Calculated properties

Mn6AuGaC2 (P4/mmm) (+1% biaxial strain in the (100) plane) was studied in DFT (PBE), where its magnetization M equals 1.45 Bohr magnetons per atom.
Within DFT (PBE), MnGe4Se2Te3 (I4mm, tetragonal) (+2% uniaxial strain along [001]) (remark: doubtful) is found to have a magnetization M of 0.49 Bohr magnetons per atom.
Within PBE+U, MnCoCr4O8 (F-43m) is found to have a magnetization M of 0.29 Bohr magnetons per atom.
Within PBE+U, EuFe12Co (Fm-3c, cubic) is found to have a magnetization M of 1.74 Bohr magnetons per atom.
Ni2Cl3Br (C2/m, monoclinic) (+1% biaxial strain in the (001) plane) was studied in DFT-LDA, where its magnetization M equals 0.67 Bohr magnetons per atom.
Within DFT (PBE), chromous fluoride (P2_1/c, monoclinic) (+0.75% uniaxial strain along [100]) is found to have a magnetization M of 1.33 Bohr magnetons per atom.
Within DFT (PBEsol), TiWCo3Al3 (P-4m2, tetragonal) is found to have a magnetization M of 0.26 Bohr magnetons per atom.
Within DFT (PBE), vanadium(IV) sulfide (Imma, orthorhombic) is found to have a magnetization M of 0.33 Bohr magnetons per atom.
AuNi2 (Immm) (on the lattice of PtNi2) was studied in DFT (PBEsol), where its magnetization M equals 0.31 Bohr magnetons per atom.
Within DFT (PBEsol), nickel (Im-3m, cubic) is found to have a magnetization M of 0.55 Bohr magnetons per atom. When Ni (bcc, Im-3m) is measured, the saturation moment per atom is 0.52 μB (film, grown on GaAs(100), thickness up to 3.5 nm).
Sr4Gd2Pt6O13 (Fmmm, orthorhombic) was studied in PBE+U, where its magnetization M equals 0.56 Bohr magnetons per atom.
Within DFT (PBE), Co6PdGaN2 (P4/mmm, tetragonal) is found to have a magnetization M of 0.70 Bohr magnetons per atom.